Computed values

H3O⁺-mediated hydrolysis of the Si–C bond of the SiC or SiCO model cluster SiF3-CH2CH2SiH3 in water, 3 additional explicit H₂O, etchant at 1 mol L⁻¹, associative reaction path by ωB97M-V/SMD//B3LYP-D4 (remark: this method missed its lab check; probably too high, as the hydronium must stay beside the bond) → Gibbs free energy of activation ΔG‡ at 25 °C for the greatest climb from the reactants or any previously reached minimum 182.0 kJ mol⁻¹, log10 of the Eyring rate constant per bond (s⁻¹) at 25 °C and 1 M etchant -19.1, log10 k_Eyring (second order, per bond, k in L mol⁻¹ s⁻¹, dilute limit, 25 °C) -19.1
amorphous Ga-Zn oxide (Ga:Zn = 2:1), Ga atom (bonded to 4 O at 1.82 to 1.90 Å) (the highest in coupling of 4 such), defect-free, quenched sample 7 by DFT (r2SCAN) (remark: such values missed their lab check; a learned potential made the glass) → ⁷¹Ga quadrupole coupling C_Q (eQV_zz/h) 17.0 MHz, asymmetry parameter of the nuclear quadrupole interaction 0.13
silicon- and carbon-doped cubic rocksalt AlN (4.17% of cation sites and 4.17% of anion sites, respectively), fully relaxed Al46Si2C2N46 supercell, one special quasi-random structure by HSE06 on r2SCAN+rVV10 geometries (remark: the same calculation in r2SCAN+rVV10 missed its lab check) → relative energy (wurtzite phase = 0) 342.8 meV per formula unit
hydrogen ingress at the stepped (211) face of rhodium, 1.4 H/nm², most stable surface site → most stable subsurface site within the top 2.15 Å, no tunneling correction by rev-vdW-DF2 + harmonic transition-state theory (remark: this method missed its lab check) → common logarithm of the first-order rate constant (s⁻¹) at 200 °C 3.0, common logarithm of the first-order rate constant (s⁻¹) at 300 °C 4.7, common logarithm of the first-order rate constant (s⁻¹) at 400 °C 5.9
(CH3)3CN-elimination step of adsorbed Mo((CH3)3CN)2(N(CH3)2)2 on Mo(321) at an H areal density of 7.8 nm⁻², yielding Mo((CH3)3CN)(N(CH3)2)2* and (CH3)3CN*, simulation cell of 1.67 nm² in the surface plane by rev-vdW-DF2 (remark: this method missed its lab check on clean surfaces' barriers) → intrinsic activation energy of the surface step, from the adsorbed reactant 0.20 eV, apparent activation barrier, referenced to the gas-phase reactant -3.92 eV
GaN, Ta interstitial defect, spin magnetic moments of 0 and 1 μB in charge states +5 and +4, respectively by HISS (remark: the same atoms are lower as another defect; an unsure charge correction) → ΔQ in the one-dimensional configuration coordinate diagram (+5/+4) 2.58 amu^½ Å, largest shift in atomic position between the relaxed +5 and +4 charge states 0.14 Å
α-cristobalite SiO2(101) with 4.9 single silanols per nm², band of the bend of OH bonded to Si (mixed with the Si-O stretch of OH bonded to Si; the higher in wavenumber of 2 such; one mode per cell) at the reacting site after the step In-O-H* + HfCl4 → In-O-HfCl3* + HCl (earlier: InMe3 binds at O-H and loses Me as CH4, then H2O replaces the grafted group's Me with OH, releasing CH4 (twice)), 1.6 nm² cell by r2SCAN+rVV10 (remark: such values missed their lab check in r2SCAN+rVV10; the product may have lower forms) → ω_harm 1049 cm^-1
interstitial Cl in amorphous In-Ga-Zn oxide (In:Ga:Zn = 3:1:1), at a site where it rests at charge -1 as a chloride ion, with Cl bonded to Ga at 2.47 Å, In at 2.68 Å, In at 2.92 Å, Fermi level at the conduction band minimum, against ½Cl2 by DFT (r2SCAN) (remark: a learned potential made the glass; not checked against measurements; one site in one model) → energy of formation for charge state -1 -0.14 eV